## C15 TiCo2 [Fd-3m]
HISS results
density of electronic states g(E) within roughly 0.4 eV on either side of the Fermi level: 0.831 states/eV per atom

## tetragonal Pt5Rh3 [I4/mmm], Zn at the Pt position (next to 8 Pt and 4 Rh), 5% Zn doping
GAM results
density of electronic states g(E) within roughly 0.4 eV on either side of the Fermi level: 1.604 states/eV per atom

## tetragonal dizirconium silicide [I4/mcm]
r2SCAN meta-GGA results
density of electronic states g(E) within roughly 0.4 eV on either side of the Fermi level: 0.524 states/eV per atom

## orthorhombic Al2Cu4NiTi [Pmmm], neutral Ni on the Al site (next to 2 Al, 8 Cu and 2 Ti), 32-atom simulation cell
HSE06 hybrid DFT results
density of electronic states g(E) within roughly 0.4 eV on either side of the Fermi level: 0.405 states/eV per atom

## SnSi6CGe6 [P1], neutral Si vacancy (site 3 of 6), 28-atom cell
AM05 results
density of electronic states g(E) within roughly 0.4 eV on either side of the Fermi level: 0.208 states/eV per atom

## Bi3Se4 [R-3m], Ga substituting for Bi (site 2 of 2), 1 in 12
vdW-DF2 results
density of electronic states g(E) within roughly 0.4 eV on either side of the Fermi level: 0.302 states/eV per atom

## CrB-type scandium monosilicide [Cmcm], W at the Sc position, 1 of 14 replaced
DFT (PBEsol) results
density of electronic states g(E) within roughly 0.4 eV on either side of the Fermi level: 0.518 states/eV per atom

## Pt5Se6Te4 [P-1], Br substituting for Se (site 2 of 3), 1 in 12
DFT-LDA results
density of electronic states g(E) within roughly 0.4 eV on either side of the Fermi level: 0.398 states/eV per atom

## tetragonal W4HfO12 [I4/mmm]
r2SCAN meta-GGA results
density of electronic states g(E) within roughly 0.4 eV on either side of the Fermi level: 0.288 states/eV per atom

## tetragonal YMg2Ge2 [I4/mmm]
GAM results
density of electronic states g(E) within roughly 0.4 eV on either side of the Fermi level: 0.405 states/eV per atom

## hexagonal PdSrSb (11-20) [P63/mmc], d_slab = 9.0 Å
DFT (PBEsol) results
density of electronic states g(E) within roughly 0.4 eV on either side of the Fermi level: 0.769 states/eV per atom

## rhombohedral WNbS4 [R3m], As at the S position (site 3 of 8), 1 of 24 replaced
HISS results
density of electronic states g(E) within roughly 0.4 eV on either side of the Fermi level: 0.302 states/eV per atom

## monoclinic Fe2SN3 [Pm]
MS1 results
density of electronic states g(E) within roughly 0.4 eV on either side of the Fermi level: 0.284 states/eV per atom
spin polarization near E_F: 20.10 %
maximum local spin moment: 0.673 Bohr magnetons

## cubic ZnCu6O8 [Fm-3m], Al at the Zn position, 1 of 4 replaced
DFT (PBEsol) results
density of electronic states g(E) within roughly 0.4 eV on either side of the Fermi level: 0.459 states/eV per atom

## tetragonal Sc5P4O [I4]
SOGGA results
density of electronic states g(E) within roughly 0.4 eV on either side of the Fermi level: 0.213 states/eV per atom

## τ-manganese aluminum [P4/mmm], Zn at the Mn position, 1 of 16 replaced
DFT (PBEsol) results
density of electronic states g(E) within roughly 0.4 eV on either side of the Fermi level: 0.592 states/eV per atom
spin polarization near E_F: -37.54 %
total spin moment m_s of the cell: 32.95 Bohr magnetons
maximum local spin moment: 2.349 Bohr magnetons

## hexagonal AuTa4C2P [P-6m2], neutral Au on the Ta site (site 1 of 2), 32-atom simulation cell
DFT (PBEsol) results
density of electronic states g(E) within roughly 0.4 eV on either side of the Fermi level: 0.419 states/eV per atom

## tetragonal AuK2Br4 [P4/mmm], neutral Br on the Au site, 28-atom simulation cell
DFT (PBEsol) results
density of electronic states g(E) within roughly 0.4 eV on either side of the Fermi level: 0.314 states/eV per atom

## monoclinic GaY6Te5 [C2/m], neutral Y vacancy (site 1 of 2), 36-atom simulation cell
DFT-LDA results
density of electronic states g(E) within roughly 0.4 eV on either side of the Fermi level: 0.391 states/eV per atom

## tetragonal AlPtW [I-4m2], neutral C interstitial defect, 24-atom simulation cell
HSE06 hybrid DFT results
density of electronic states g(E) within roughly 0.4 eV on either side of the Fermi level: 0.368 states/eV per atom

## trigonal CuAg2 [P3m1], Au at the Ag position (site 6 of 6), 1 of 24 replaced
vdW-DF2 results
density of electronic states g(E) within roughly 0.4 eV on either side of the Fermi level: 0.260 states/eV per atom

## orthorhombic AlMg2Ca3 [Cmmm], neutral Ca vacancy (next to 3 Al, 6 Ca and 5 Mg), 36-atom simulation cell
DFT-LDA results
density of electronic states g(E) within roughly 0.4 eV on either side of the Fermi level: 0.757 states/eV per atom

## monoclinic RhLaSi2 [P21/m]
DFT (PBEsol) results
density of electronic states g(E) within roughly 0.4 eV on either side of the Fermi level: 0.569 states/eV per atom

## cubic AlNi2Sc [Fm-3m], Cu at the Ni position, 1 of 16 replaced
DFT (PBEsol) results
density of electronic states g(E) within roughly 0.4 eV on either side of the Fermi level: 0.611 states/eV per atom

## triclinic Ga2Rh4Mg5 [P-1]
r2SCAN+D3(BJ)-ATM+SOC results
density of electronic states g(E) within roughly 0.4 eV on either side of the Fermi level: 0.257 states/eV per atom

## Rh3Co7 [P-6m2]
HSEsol results
density of electronic states g(E) within roughly 0.4 eV on either side of the Fermi level: 0.424 states/eV per atom
spin polarization near E_F: -34.28 %
maximum local spin moment: 2.160 Bohr magnetons

## tetragonal Ca8Sb5Te [I-4]
LAK results
density of electronic states g(E) within roughly 0.4 eV on either side of the Fermi level: 0.457 states/eV per atom

## 1T-platinum ditelluride, Sn at the Te position, 2.78% Sn doping
HISS results
density of electronic states g(E) within roughly 0.4 eV on either side of the Fermi level: 0.202 states/eV per atom

## trigonal Ga2MoTa3C2 [P3m1], Ge at the Ga position (next to 6 Ga and 6 Ta), 1 of 8 replaced
mBEEF results
density of electronic states g(E) within roughly 0.4 eV on either side of the Fermi level: 0.414 states/eV per atom

## Y4GaTeSe2 [P2/m], neutral Se-on-Ga antisite, 32-atom cell
DFT (PBEsol) results
density of electronic states g(E) within roughly 0.4 eV on either side of the Fermi level: 0.397 states/eV per atom

## trigonal Nb2TaN3 [P-3m1], neutral N vacancy (site 1 of 4), 48-atom simulation cell
r2SCAN meta-GGA results
density of electronic states g(E) within roughly 0.4 eV on either side of the Fermi level: 0.247 states/eV per atom

## tetragonal Sn2Mo [I4/mcm], neutral Mo on the Sn site, 24-atom simulation cell
MS-B86bl results
density of electronic states g(E) within roughly 0.4 eV on either side of the Fermi level: 0.575 states/eV per atom